GaAgSTe (No. 160) by GGA-PBEsol (remark: doubtful) => lattice constant c 20.17 Å